Calculated properties

Compound & Symmetry & Case & Functional & Remark & Result \\
\hline
TiNbAl$_2$ & I$\bar{4}$m2 & substitutional Sn impurity at the Al site (SnAl) (site 1 of 2), 1-in-18 replacement & AM05 & - & N(E) within ~0.4 eV of E$_F$ 0.678 states/eV per atom \\
SrPtGa6 & P4/mmm & - & HSE06 hybrid DFT & - & N(E) within ~0.4 eV of E$_F$ 0.239 states/eV per atom \\
alpha-cobalt & P6$_3$/mmc & substitutional Ge atom (GeCo), 1-in-36 replacement & r2SCAN meta-GGA & - & N(E) within ~0.4 eV of E$_F$ 0.832 states/eV per atom; spin polarisation near the Fermi level -66.49 %; maximum site-projected spin moment 1.855 Bohr magnetons \\
YAg$_9$Bi$_2$ & P$\bar{1}$ & neutral Bi vacancy (VBi), 36-atom supercell & vdW-DF2 & - & N(E) within ~0.4 eV of E$_F$ 0.427 states/eV per atom \\
La$_3$Pt$_2$ & R$\bar{3}$ & - & HSE06 hybrid DFT & - & N(E) within ~0.4 eV of E$_F$ 0.784 states/eV per atom \\
tantalum disulfide & R$\bar{3}$m & substitutional Al impurity at the Ta site (AlTa), 1-in-8 replacement & DFT-LDA & - & N(E) within ~0.4 eV of E$_F$ 0.399 states/eV per atom \\
angelellite (Fe$_4$As$_2$O$_{11}$) & - & neutral O vacancy (VO) (site 2 of 6), 34-atom supercell & DFT (PBEsol) & not the ground state; doubtful: the moment doesn't fit the electron count, so bands are partly filled on this k-mesh & N(E) within ~0.4 eV of E$_F$ 0.477 states/eV per atom; spin polarisation near the Fermi level -42.45 %; total magnetization of the cell 35.52 Bohr magnetons; maximum site-projected spin moment 3.778 Bohr magnetons \\
Nb$_9$Mo$_7$ & Pm$\bar{3}$m & - & rev-vdW-DF2 & - & N(E) within ~0.4 eV of E$_F$ 0.740 states/eV per atom \\
CsRbHgF6 & P3m1 & F_i⁰, calculated in a cell of 27 atoms & r2SCAN meta-GGA & doubtful: the cells may differ in a second way, such as a distortion that only some of them made, so their differences needn't come from the stated change & N(E) within ~0.4 eV of E$_F$ 0.463 states/eV per atom \\
A15 V$_3$Ir & - & - & r2SCAN+rVV10 & - & N(E) within ~0.4 eV of E$_F$ 0.697 states/eV per atom \\
Fe$_{13}$SnGe$_2$ & P4/mmm & - & SCAN+rVV10 & - & N(E) within ~0.4 eV of E$_F$ 0.651 states/eV per atom; spin polarisation near the Fermi level -44.98 %; maximum site-projected spin moment 2.762 Bohr magnetons \\
W$_4$Ir$_5$Zn & P4/mmm & neutral interstitial C ($\mathrm{C_{i}}$), 40-atom supercell & r2SCAN meta-GGA & - & N(E) within ~0.4 eV of E$_F$ 0.429 states/eV per atom \\
SnBi$_2$Sb & C2/m & - & DFT-LDA & - & N(E) within ~0.4 eV of E$_F$ 0.544 states/eV per atom \\
Y$_5$InSe$_4$ & I4/m & neutral interstitial Y ($\mathrm{Y_{i}}$), 30-atom supercell & DFT-LDA & - & N(E) within ~0.4 eV of E$_F$ 0.447 states/eV per atom \\
SrCuGe & P$\bar{6}$m2 & substitutional Li impurity at the Cu site (LiCu), 1-in-8 replacement & HSE06 hybrid DFT & - & N(E) within ~0.4 eV of E$_F$ 0.461 states/eV per atom \\
Hf$_4$IrZn$_3$ & Pmmm & neutral interstitial N ($\mathrm{N_{i}}$), 32-atom supercell & HISS & - & N(E) within ~0.4 eV of E$_F$ 0.353 states/eV per atom \\
Ba5Ge2Bi & Fmmm & - & HSE06 hybrid DFT & - & N(E) within ~0.4 eV of E$_F$ 0.353 states/eV per atom \\
Sc$_4$Ir$_2$Au & R$\bar{3}$m & - & r2SCAN+SOC & - & N(E) within ~0.4 eV of E$_F$ 0.490 states/eV per atom \\
TiBiSe$_2$ & P$\bar{6}$m2 & neutral Bi vacancy (VBi), 36-atom supercell & GAM & - & N(E) within ~0.4 eV of E$_F$ 0.434 states/eV per atom; spin polarisation near the Fermi level 33.93 %; maximum site-projected spin moment 0.705 Bohr magnetons \\
Y$_8$CN$_3$ & R$\bar{3}$m & substitutional La impurity at the Y site (LaY) (next to 3 N), 1-in-32 replacement & MVS & - & N(E) within ~0.4 eV of E$_F$ 0.579 states/eV per atom \\
Sc$_8$CS$_4$ & R$\bar{3}$m & substitutional Zr impurity at the Sc site (ZrSc) (4-fold site), 12.5% Zr-doped & HSE12s & - & N(E) within ~0.4 eV of E$_F$ 0.438 states/eV per atom \\
Pt3TeSSe4 & P3m1 & Te_Se⁰ (site 4 of 4), calculated in a cell of 36 atoms & r2SCAN meta-GGA & - & N(E) within ~0.4 eV of E$_F$ 0.235 states/eV per atom \\
D0c Pt$_3$Al & - & - & HSE12s & - & N(E) within ~0.4 eV of E$_F$ 0.392 states/eV per atom \\
Sc$_2$InS$_4$ & I4$_1$/amd & neutral In vacancy (VIn), 28-atom supercell & DFT-LDA & - & N(E) within ~0.4 eV of E$_F$ 0.184 states/eV per atom \\
Ba2SrPd4Sn3 & P-4m2 & - & r2SCAN meta-GGA & - & N(E) within ~0.4 eV of E$_F$ 0.571 states/eV per atom \\
Zr3Ti5N8 & R-3m & O substituting for N (site 1 of 4), 4.17% O & r2SCAN+SOC & - & N(E) within ~0.4 eV of E$_F$ 0.385 states/eV per atom \\
Nb$_3$S$_4$ & P6$_3$/m & substitutional Zn impurity at the Nb site (ZnNb), 1-in-12 replacement & DFT (PBEsol) & - & N(E) within ~0.4 eV of E$_F$ 0.389 states/eV per atom \\
RhPd$_3$ & Pm$\bar{3}$m & neutral Rh vacancy (VRh), 32-atom supercell & r2SCAN+SOC & - & N(E) within ~0.4 eV of E$_F$ 1.648 states/eV per atom \\
ordered TiPtSe$_{2.5}$Te$_{1.5}$ & P3m1 & substitutional Sb impurity at the Te site (SbTe) (site 2 of 3), 1-in-9 replacement & rVV10 & - & N(E) within ~0.4 eV of E$_F$ 0.555 states/eV per atom; spin polarisation near the Fermi level 7.99 %; total magnetization of the cell 0.507 Bohr magnetons; maximum site-projected spin moment 0.172 Bohr magnetons \\
Ba2CaMg3 & P4/mmm & neutral B interstitial, 24-atom cell & DFT-LDA & - & N(E) within ~0.4 eV of E$_F$ 0.843 states/eV per atom \\
Hf$_2$NiCu$_3$Al$_2$ & P3m1 & - & HSE06 hybrid DFT & - & N(E) within ~0.4 eV of E$_F$ 0.316 states/eV per atom \\
LaPdSi & P2$_1$3 & - & SCAN+rVV10 & - & N(E) within ~0.4 eV of E$_F$ 0.504 states/eV per atom \\